LAK predicts that tetragonal tungsten triselenide (P4/ncc, #130) (remark: doubtful: it includes the strain energy of another functional's geometry) has a formation energy from the elements of -0.07 eV/atom.
r2SCAN+rVV10 predicts that BaSrHf2O6 (P4/mmm) has a calculated smallest direct gap of 4.471 eV.